DFT results

A carbon atom occupying an oxygen lattice site next to a lithium interstitial in β-gallium oxide (+1 charge state, on the oxygen site with 3 gallium neighbors between 1.84 and 1.94 Å) was studied in r²SCAN, where its Q_Ga (Bader, single atom at r = 3.2 Å from the defect centre) equals 1.82 e, its Q_O (Bader, single atom at r = 3.9 Å from the defect centre) equals -1.32 e, its Q_Ga (Bader, single atom at r = 4.0 Å from the defect centre) equals 1.89 e, its Q_O (Bader, single atom at r = 4.0 Å from the defect centre) equals -1.30 e, its Q_O (Bader, single atom at r = 4.1 Å from the defect centre) equals -1.30 e and its q_Bader(Ga) averaged over 2 atoms 4.1 Å from the defect center equals 1.89 e.